Si(100)-(2×1):Cl with one Cl on each dimer atom, etch step (*Si)2GeCl2 + HCl(g) → (*Si)GeCl3 + *SiH (HCl breaking the Ge-Si back bond; once the site has reacted with 1 Cl2; Ge in place of the reacting Si atom), 1.18 nm² slab cell by RPBE//r2SCAN+rVV10 (remark: r2SCAN+rVV10 missed its lab check on barriers; a lower path may exist; includes the strain of a crowded layer) → activation barrier relative to the adsorbed state 2.15 eV, TS energy relative to separated reactants 2.02 eV, energy barrier for the back reaction 1.97 eV
bare Mo(110) slab, reaction C6H6 → C6H5* + H* (by C-H scission), in-plane cell area 1.12 nm² by RPBE//r2SCAN+rVV10 (remark: r2SCAN+rVV10 missed its lab check on barriers) → activation energy from the adsorbed state 0.91 eV, TS energy relative to separated reactants -0.02 eV
a-SiO₂ carrying 1.4 free OH nm⁻², ligand transfer O* + Htfac → O-H* + tfac* (tfac = trifluoroacetylacetonate), which hands tfac to a top Si atom (originally bonded to 4 O), 1.45 nm² slab cell by HSE06-D3(BJ)//r2SCAN+rVV10 (remark: not checked against measurements; one patch of a glass that a learned potential made; the site is in a strained three-membered ring; the surface is metastable, as it has a lower form) → activation barrier relative to the adsorbed state 0.72 eV, TS energy relative to separated reactants 0.12 eV, overall barrier (largest rise from any state to a later one) 0.72 eV
Ge(111)-H surface, reaction Si2H6(g) + H* → Si2H5* + H2(g) (exchange with a surface group; the molecule's Si atom gives one of its own H atoms to the leaving group, and takes the surface's) at a surface Ge atom, in-plane supercell area 1.25 nm² by r2SCAN+rVV10 (remark: not checked against measurements) → activation barrier relative to the adsorbed state 2.13 eV, transition state energy with respect to the isolated reactants 1.93 eV, reverse barrier from the adsorbed products 2.39 eV, max(E_j − E_i) over all states i and later states j of the reaction path, including the desorbed state 2.13 eV
clean Si(001)-(2×1) with one subsurface Sb atom just below the reaction site, reaction SiH4(g) → SiH3* + H* (dissociative adsorption) at the two atoms of one dimer (bare Si and bare Si), in-plane supercell area 2.36 nm² by rev-vdW-DF2//r2SCAN+rVV10 (remark: r2SCAN+rVV10 missed its lab check on barriers; a barrierless path may exist; its electronic state is in doubt) → activation barrier relative to the adsorbed state 0.41 eV, transition state energy with respect to the isolated reactants 0.09 eV, activation energy for the back reaction 1.88 eV, overall energy barrier (largest rise from any state to a later one) 0.41 eV
clean (100)-oriented TiN surface, reaction MoCl5 → MoCl5* (between the inhibitors) at a full inhibitor layer of 1-hexyne (bound by BuCCH → C6H9* + ½ H2; 5.6 per nm²), in-plane cell area 1.78 nm² by rev-vdW-DF2//r2SCAN+rVV10 (remark: not checked against measurements; the adsorbed precursor is ionized, so this holds only at about one per cell; the inhibitors move aside, over an unknown barrier; the top may be a constrained point on the way into the layer) → activation energy from the adsorbed state 1.19 eV
Si0.5Ge0.5(100)-(2×1), with one H on each dimer atom, etch step (*Ge)2(*GeH)SiF + HF(g) → (*Ge)2SiF2 + *GeH2 (HF breaking the Si-Ge dimer bond), at a site where one Si atom starts bonded to F at 1.61, Ge at 2.38, Ge at 2.39, Ge at 2.45 Å, 1.22 nm² cell by ωB97M-V//r2SCAN+rVV10 (remark: r2SCAN+rVV10 missed its lab check on barriers; one random arrangement of the alloy) → activation barrier relative to the adsorbed state 1.45 eV, TS energy relative to separated reactants 1.15 eV, energy barrier for the back reaction 2.67 eV
clean (001) surface of silicon with 2×1 periodicity, reaction AsH3(g) → AsH2* + H* (dissociative adsorption; AsH2 goes to the Ga atom and H to the Si atom) at the two atoms of one dimer (bare Si and bare Ga), in-plane supercell area 2.36 nm² by RPBE//r2SCAN+rVV10 (remark: r2SCAN+rVV10 missed its lab check on barriers; a lower path may exist; the adsorbed state is at another site) → activation barrier relative to the adsorbed state 0.82 eV
β-Si3N4(0001) with 6.0 NH2 and 6.0 NH per nm², reaction N-H* + SiH2(NHtBu)2 → N-SiH2(NHtBu)* + tBuNH2 (first ligand exchange), 1.50 nm² cell by rev-vdW-DF2//r2SCAN+rVV10 (remark: r2SCAN+rVV10 missed its lab check on barriers) → activation barrier relative to the adsorbed state 1.40 eV, transition state energy with respect to the isolated reactants 0.81 eV, reverse barrier from the adsorbed products 1.68 eV, max(E_j − E_i) over all states i and later states j of the reaction path, including the desorbed state 1.40 eV
aminated monoclinic-phase HfO₂(001) whose surface holds 3.8 bridging NH₂ and 3.8 bridging OH per nm², etch step HF(g) → F (on 1 Hf) + H (on 1 O) (HF splitting its H-F bond, starting over Hf and O), 1.06 nm² slab cell by r2SCAN+rVV10 (remark: not checked against measurements; no saddle was found; the surface is metastable, as it has a lower form) → activation barrier relative to the initial state 0.00 eV
amorphous Al₂O₃ with 7.2 OH/nm², reaction ethanedithiol → C2H5S2* + H* (by S-H scission; ethanedithiol = 1,2-ethanedithiol), in-plane cell area 1.11 nm² by HSE06-D3(BJ)//r2SCAN+rVV10 (remark: r2SCAN+rVV10 missed its lab check on barriers; one patch of a glass that a learned potential made; the slab has a lower form) → activation energy from the adsorbed state 0.69 eV, TS energy relative to separated reactants -0.42 eV
4H-SiC(0001̄):H, reaction AlCH3(g) + H* → AlH(CH3)* (insertion in a surface bond) at a surface C atom, in-plane supercell area 0.98 nm² by r2SCAN+rVV10 (remark: not checked against measurements) → activation barrier relative to the adsorbed state 1.60 eV, transition state energy with respect to the isolated reactants 1.35 eV, activation energy for the back reaction 3.23 eV, overall energy barrier (largest rise from any state to a later one) 1.60 eV
amorphous MoO₃ with an OH density of 4.1 nm⁻², as a model of native Mo oxide, reaction O-H* + Ru(tmm)(CO)3 → O-Ru(CO)3(tmm·H)* (Ru(tmm)(CO)3 = tricarbonyl(trimethylenemethane)ruthenium), in-plane cell area 1.46 nm² by optB88-vdW//r2SCAN+rVV10 (remark: r2SCAN+rVV10 missed its lab check on barriers; one patch of a glass that a learned potential made) → activation energy from the adsorbed state 0.91 eV, TS energy relative to separated reactants 0.00 eV
AlAs(110) surface without adsorbates, reaction Bi (adatom) + As (top layer) → Bi (top layer) + As (adatom) (an adatom's exchange into the top layer), in-plane supercell area 1.36 nm² by rev-vdW-DF2//r2SCAN+rVV10 (remark: not checked against measurements; a lower path may exist) → forward reaction barrier, E_a,fwd 1.56 eV, activation energy for the back reaction 0.68 eV